GeTe [Pmc2_1]; r2SCAN+D4; density 5.93 g/cm3; vs experimental value: GeTe (R3m): density 6.14 g/cm³